Computed values

compound & system & theory & remark & result \\
\hline
clean Ru(0001) & (cyclopentadienyl)tris(dimethylamido)hafnium adsorbed on a full inhibitor layer of hexafluoroacetylacetone (enol) (bound by Hhfac → C5HO2F6* + ½ H2; 2.5 per nm²), less one molecule per cell,, 1.57 nm² periodic slab, gas held at 10 Pa & transition-state theory on r²SCAN+rVV10 & not checked against measurements; with estimated vibrations & log10 of the equilibrium fractional coverage by the intact molecule, ignoring reactions (250 °C) 0.0 \\
bare W(110) & tetrakis(dimethylamido)hafnium adsorbed on a full inhibitor layer of chlorotrimethylsilane (bound by SiMe3Cl → SiC3H9* + Cl*; 2.0 per nm²), less one molecule per cell,, 1.48 nm² cell, gas at 10 Pa & transition-state theory on rev-vdW-DF2//r²SCAN+rVV10 & not checked against measurements; the inhibitors move aside, over an unknown barrier; with estimated vibrations & log10 of the equilibrium fractional coverage by the intact molecule, ignoring reactions (250 °C) -0.1 \\
a-Al$_{2}$O$_{3}$ (7.2 OH/nm²) & WCl5 adsorbed on a full inhibitor layer of bis(dimethylamino)dimethylsilane (bound by SiMe2(NMe2)2 + H* → SiC4H12N* + C2H7N; 1.8 per nm²), less one molecule per cell,, 1.11 nm² periodic slab, gas held at 10 Pa & transition-state theory on r²SCAN+rVV10 & not checked against measurements; one patch of a glass that a learned potential made; the slab has a lower form; with estimated vibrations & log10 of the equilibrium fractional coverage by the intact molecule, ignoring reactions (400 °C) -0.9 \\
hydroxylated monoclinic ZrO2(-111), with 4.5 bridging OH per nm² & MoCl5 adsorbed on a full inhibitor layer of butanethiol (bound by BuSH + OH* → C4H9S* + H2O; 3.0 per nm²), 1.33 nm² cell, gas at 10 Pa & transition-state theory on optB88-vdW//r²SCAN+rVV10 & not checked against measurements; with estimated vibrations & log10 of the equilibrium fractional coverage by the intact molecule, ignoring reactions (400 °C) 0.0 \\
methyl-terminated amorphous SiO$_{2}$ with residual OH (2.8 Si-CH$_{3}$ and 1.4 OH per nm²), a model of SiOCH & tricarbonyl(trimethylenemethane)ruthenium adsorbed on a full inhibitor layer of HCOOH (bound by HCOOH + OH* → CHO2* + H2O; 1.4 per nm²), 1.45 nm² periodic slab, gas held at 10 Pa & transition-state theory on optB88-vdW//r²SCAN+rVV10 & not checked against measurements; one patch of a glass that a learned potential made; the slab may have a lower form; with estimated vibrations & log10 of the equilibrium fractional coverage by the intact molecule, ignoring reactions (250 °C) -8.2 \\
bare Pt(111) & tricarbonyl(trimethylenemethane)ruthenium adsorbed on a full inhibitor layer of butanethiol (bound by BuSH → C4H9S* + ½ H2; 5.4 per nm²), 1.67 nm² cell, gas at 10 Pa & transition-state theory on rev-vdW-DF2//r²SCAN+rVV10 & not checked against measurements; with estimated vibrations & log10 of the equilibrium fractional coverage by the intact molecule, ignoring reactions (250 °C) -11.3 \\
amorphous Si3N4 with 4.3 NH2 and 4.3 NH per nm² & HfCl4 adsorbed on a full inhibitor layer of 1,2,4-triazole (bound by triazole + NH2* → C2H2N3* + NH3; 3.4 per nm²), less one molecule per cell,, 1.16 nm² cell, gas at 10 Pa & transition-state theory on HSE06-D3(BJ)//r²SCAN+rVV10 & not checked against measurements; one patch of a glass that a learned potential made; the slab has a lower form; with estimated vibrations & log10 of the equilibrium fractional coverage by the intact molecule, ignoring reactions (250 °C) 0.0 \\
clean TiN(100) & Mo(C6H6)2 adsorbed on a full inhibitor layer of aniline (bound by aniline → C6H6N* + ½ H2; 4.5 per nm²), less one molecule per cell,, 1.78 nm² periodic slab, gas held at 10 Pa & transition-state theory on optB88-vdW//r²SCAN+rVV10 & not checked against measurements; a structure isn't fully relaxed; with estimated vibrations & log10 of the equilibrium fractional coverage by the intact molecule, ignoring reactions (250 °C) -3.9 \\
bare Cu(111) & NH3 adsorbed on a full inhibitor layer of aniline (bound by aniline → C6H6N* + ½ H2; 5.4 per nm²), 1.48 nm² cell, gas at 10 Pa & transition-state theory on r²SCAN+rVV10 & this method missed its lab check on layers' densities and losses; the reference surface relaxed to a lower form & log10 of the equilibrium fractional coverage by the intact molecule, ignoring reactions (250 °C) -11.1 \\
clean Mo(110) & MoO2Cl2 adsorbed on a full inhibitor layer of (diethylamino)trimethylsilane (bound by SiMe3(NEt2) → C4H10N* + SiC3H9*; 1.3 per nm²), less one molecule per cell,, 1.54 nm² periodic slab, gas held at 10 Pa & transition-state theory on optB88-vdW//r²SCAN+rVV10 & not checked against measurements; with estimated vibrations & log10 of the equilibrium fractional coverage by the intact molecule, ignoring reactions (400 °C) 0.0 \\
a-HfO$_{2}$ (6.7 OH/nm²) & tricarbonyl(trimethylenemethane)ruthenium adsorbed on a full inhibitor layer of ethanol (bound by EtOH + OH* → C2H5O* + H2O; 5.9 per nm²), less one molecule per cell,, 1.19 nm² periodic slab, gas held at 10 Pa & transition-state theory on r²SCAN+rVV10 & not checked against measurements; one patch of a glass that a learned potential made; with estimated vibrations & log10 of the equilibrium fractional coverage by the intact molecule, ignoring reactions (250 °C) -8.0 \\